Simulation summary

We ran transition-state theory on rev-vdW-DF2//r²SCAN+rVV10 on the reaction Cu(dmap)2 → Cu(dmap)* + dmap* (Cu(dmap)2 = bis(1-dimethylamino-2-propoxo)copper) at a full inhibitor layer of aniline (bound by aniline → C6H6N* + ½ H2; 4.5 per nm²) on clean TiN(100) surface (A = 1.78 nm², P = 10 Pa) (remark: not checked against measurements; a surface atom is drawn up, over an unknown barrier; from a constrained structure, not a true saddle; with estimated vibrations) and found that its log10 of the probability of reaction per gas-surface collision at 250 °C is -48.4.

When the reaction O-H* + GaMe3 → O-GaMe2* + CH4 (GaMe3 = trimethylgallium) at a full inhibitor layer of aniline (bound by aniline + OH* → C6H6N* + H2O; 4.2 per nm²) on amorphous HfO2 with 6.7 OH per nm² (1.19 nm² cell, gas at 10 Pa) is calculated with transition-state theory on optB88-vdW//r²SCAN+rVV10 (remark: not checked against measurements; one patch of a glass that a learned potential made; with estimated vibrations), the log10 of the site-normalised net rate (s⁻¹) at 150 °C, parallel reactions not considered is -13.5, the log10 of the site-normalised net rate (s⁻¹) at 250 °C, parallel reactions not considered is -11.7 and the log10 of the site-normalised net rate (s⁻¹) at 350 °C, parallel reactions not considered is -10.4.